Computed values

scalar-relativistic r2SCAN gives the zinc–mercury neutral-atom pair in isolation (most stable electronic state found, plus sign indicates excess positive charge on the Hg side) a dipole moment (1.4 Å apart) of 0.48 D, a dipole moment (1.5 Å apart) of 0.52 D, a dipole moment (1.6 Å apart) of 0.52 D, a dipole moment (1.8 Å apart) of 0.49 D, a dipole moment (2 Å apart) of 0.43 D and a dipole moment (2.2 Å apart) of 0.35 D.

scalar-relativistic r2SCAN predicts that an isolated pair of neutral Be and Ga atoms (lowest electronic state found, positive if the Ga end is positive) has a dipole moment (0.35 Å apart) of -1.38 D, a dipole moment (0.4 Å apart) of -1.70 D, a dipole moment (0.45 Å apart) of -2.00 D, a dipole moment (0.5 Å apart) of -2.06 D, a dipole moment (0.6 Å apart) of -1.29 D and a dipole moment (0.7 Å apart) of 0.36 D.

PBE0-D3(BJ) predicts that gaseous AlMe2(OtBu) has a dipole moment of 0.81 D, a HOMO energy of -7.36 eV, a calculated HOMO-LUMO gap of 6.94 eV, a zero-point energy of 517.0 kJ/mol, a standard entropy at 298 K of 461 J/(mol K) and a harmonic wavenumber of the strongest infrared band of 1086 cm-1.

scalar-relativistic r2SCAN gives the oxygen–tungsten neutral-atom pair in isolation (most stable electronic state found, plus sign indicates excess positive charge on the W side) a dipole moment (0.5 Å apart) of 0.02 D, a dipole moment (0.6 Å apart) of 0.27 D, a dipole moment (0.7 Å apart) of 0.31 D, a dipole moment (0.8 Å apart) of -3.99 D, a dipole moment (0.9 Å apart) of -3.20 D and a dipole moment (1 Å apart) of -3.69 D.

PBE0-D3(BJ) predicts that gaseous W(NMe2)6 has a dipole moment of 0.00 D, a HOMO energy of -5.65 eV, a calculated HOMO-LUMO gap of 4.54 eV, a zero-point energy of 1299.8 kJ/mol, a standard entropy at 298 K of 707 J/(mol K) and a harmonic wavenumber of the strongest infrared band of 2971 cm-1.

ωB97M-V without VV10//ωB97X-D3(BJ) gives gaseous Hdmamp (name: 1-dimethylamino-2-methyl-2-propanol) a dipole moment of 2.32 D and a mean static electronic polarizability of 13.7 Å³.

PBE0-D3(BJ) gives gaseous Cr(PF3)4 a dipole moment of 3.16 D, a HOMO energy of -7.25 eV, a calculated HOMO-LUMO gap of 3.95 eV, a zero-point energy of 114.7 kJ/mol, a standard entropy at 298 K of 605 J/(mol K) and a harmonic wavenumber of the strongest infrared band of 878 cm-1.

scalar-relativistic r2SCAN predicts that the potassium–nickel neutral-atom pair in isolation (most stable electronic state found, plus sign indicates excess positive charge on the Ni side) has a dipole moment (0.2 Å apart) of 1.15 D, a dipole moment (0.25 Å apart) of -4.30 D, a dipole moment (0.3 Å apart) of -4.13 D, a dipole moment (0.35 Å apart) of -4.26 D, a dipole moment (0.4 Å apart) of -4.38 D and a dipole moment (0.45 Å apart) of -2.10 D.

PBE0-D3(BJ) gives gaseous GaMe2(OSiMe3) a dipole moment of 1.55 D, a HOMO energy of -7.43 eV, a calculated HOMO-LUMO gap of 6.96 eV, a zero-point energy of 490.0 kJ/mol, a standard entropy at 298 K of 521 J/(mol K) and a harmonic wavenumber of the strongest infrared band of 995 cm-1.

scalar-relativistic r2SCAN gives the arsenic–ruthenium neutral-atom pair in isolation (most stable electronic state found, plus sign indicates excess positive charge on the Ru side) a dipole moment (0.3 Å apart) of -3.27 D, a dipole moment (0.35 Å apart) of -0.71 D, a dipole moment (0.4 Å apart) of -0.31 D, a dipole moment (0.45 Å apart) of 1.56 D, a dipole moment (0.5 Å apart) of -1.26 D and a dipole moment (0.6 Å apart) of -2.42 D.

ωB97X-D3(BJ) predicts that gaseous CoClI has a dipole moment of 0.71 D.

scalar-relativistic r2SCAN predicts that an isolated pair of neutral Se and Lu atoms (lowest electronic state found, positive if the Lu end is positive) has a dipole moment (0.35 Å apart) of -1.28 D, a dipole moment (0.4 Å apart) of -0.62 D, a dipole moment (0.45 Å apart) of -0.10 D, a dipole moment (0.5 Å apart) of 0.61 D, a dipole moment (0.6 Å apart) of 3.18 D and a dipole moment (0.7 Å apart) of 3.11 D.

ωB97M-V without VV10//ωB97X-D3(BJ) predicts that gaseous BH3 (name: borane) has a dipole moment of 0.00 D.

PBE0-D3(BJ) predicts that gaseous Ta(NtBu)(NH2)3 has a dipole moment of 1.48 D, a HOMO energy of -6.67 eV, a calculated HOMO-LUMO gap of 6.22 eV, a zero-point energy of 528.7 kJ/mol, a standard entropy at 298 K of 492 J/(mol K) and a harmonic wavenumber of the strongest infrared band of 1355 cm-1.

ωB97M-V without VV10//ωB97X-D3(BJ) gives gaseous Sn(allyl)2 (name: bis(allyl)tin) a dipole moment of 0.62 D.

PBE0-D3(BJ) gives gaseous TaF3Cl2 a dipole moment of 0.64 D, a HOMO energy of -10.24 eV, a calculated HOMO-LUMO gap of 7.31 eV, a zero-point energy of 24.4 kJ/mol, a standard entropy at 298 K of 380 J/(mol K) and a harmonic wavenumber of the strongest infrared band of 659 cm-1.

scalar-relativistic r2SCAN gives the manganese–platinum neutral-atom pair in isolation (most stable electronic state found, plus sign indicates excess positive charge on the Pt side) a dipole moment (0.3 Å apart) of -1.18 D, a dipole moment (0.35 Å apart) of -0.32 D, a dipole moment (0.4 Å apart) of 1.20 D, a dipole moment (0.45 Å apart) of 1.91 D, a dipole moment (0.5 Å apart) of 2.70 D and a dipole moment (0.6 Å apart) of -0.55 D.

ωB97M-V without VV10//ωB97X-D3(BJ) gives gaseous ZnEtCl (name: chloro(ethyl)zinc) a dipole moment of 2.72 D.

ωB97M-V without VV10//ωB97X-D3(BJ) gives gaseous HfCl3(dmp) (name: trichloro(3-dimethylaminopropyl)hafnium) a dipole moment of 6.26 D.

rev-vdW-DF2 predicts that gaseous AlC9H23N2O, the monomer of Al2(C7H17N2O)2(Me)4 (C7H17N2O has SMILES CN(C)CC([O-])CN(C)C) (from the crystal with space group P-1, 1 formula unit per primitive cell, hypothetical packing copied from the In analogue, an ordered model of a disordered crystal) has a dipole moment of 4.71 D.

PBE0-D3(BJ) predicts that gaseous AlH2(NHMe) has a dipole moment of 1.15 D, a HOMO energy of -6.90 eV, a calculated HOMO-LUMO gap of 6.11 eV, a zero-point energy of 177.8 kJ/mol, a standard entropy at 298 K of 292 J/(mol K) and a harmonic wavenumber of the strongest infrared band of 1930 cm-1.

ωB97M-V without VV10//ωB97X-D3(BJ) predicts that gaseous AsHPh (name: hydrido(phenyl)arsenic) has a dipole moment of 1.17 D.

ωB97M-V without VV10//ωB97X-D3(BJ) gives gaseous Si(nPr)Cl (name: chloro(propyl)silicon) a dipole moment of 1.89 D.

ωB97M-V without VV10//ωB97X-D3(BJ) predicts that gaseous BCl(NMe3) (name: chloro(trimethylamine)boron) has a dipole moment of 6.16 D.

scalar-relativistic r2SCAN gives the fluorine–aluminum neutral-atom pair in isolation (most stable electronic state found, plus sign indicates excess positive charge on the Al side) a dipole moment (0.35 Å apart) of -3.26 D, a dipole moment (0.4 Å apart) of -3.58 D, a dipole moment (0.45 Å apart) of -3.69 D, a dipole moment (0.5 Å apart) of -3.72 D, a dipole moment (0.6 Å apart) of -3.71 D and a dipole moment (0.7 Å apart) of -3.45 D.

ωB97M-V without VV10//ωB97X-D3(BJ) predicts that gaseous ZnEt(NiPr2) (name: (diisopropylamido)(ethyl)zinc) has a dipole moment of 0.25 D.

scalar-relativistic r2SCAN gives the iodine–gold neutral-atom pair in isolation (most stable electronic state found, plus sign indicates excess positive charge on the Au side) a dipole moment (0.9 Å apart) of -1.98 D, a dipole moment (1 Å apart) of -1.87 D, a dipole moment (1.1 Å apart) of -1.37 D, a dipole moment (1.2 Å apart) of -0.31 D, a dipole moment (1.3 Å apart) of 0.54 D and a dipole moment (1.4 Å apart) of 1.12 D.

PBE0-D3(BJ) predicts that gaseous AlMeCl2(SMe2) has a dipole moment of 5.42 D, a HOMO energy of -7.87 eV, a calculated HOMO-LUMO gap of 7.32 eV, a zero-point energy of 306.7 kJ/mol, a standard entropy at 298 K of 459 J/(mol K) and a harmonic wavenumber of the strongest infrared band of 511 cm-1.

ωB97M-V without VV10//ωB97X-D3(BJ) gives gaseous Ag(NH3) (name: amminesilver) a dipole moment of 4.33 D.

scalar-relativistic r2SCAN predicts that an isolated pair of neutral As and Xe atoms (lowest electronic state found, positive if the Xe end is positive) has a dipole moment (1.3 Å apart) of 2.33 D, a dipole moment (1.4 Å apart) of 2.56 D, a dipole moment (1.5 Å apart) of 2.79 D, a dipole moment (1.6 Å apart) of 3.00 D, a dipole moment (1.8 Å apart) of 3.30 D and a dipole moment (2 Å apart) of 3.40 D.

scalar-relativistic r2SCAN predicts that the technetium–palladium neutral-atom pair in isolation (most stable electronic state found, plus sign indicates excess positive charge on the Pd side) has a dipole moment (2.2 Å apart) of -1.02 D.

PBE0-D3(BJ) gives gaseous Ga(mmp)3 (mmp: 1-methoxy-2-methyl-2-propoxo) a dipole moment of 1.57 D, a HOMO energy of -6.68 eV, a calculated HOMO-LUMO gap of 6.45 eV, a zero-point energy of 1257.1 kJ/mol, a standard entropy at 298 K of 745 J/(mol K) and a harmonic wavenumber of the strongest infrared band of 1215 cm-1.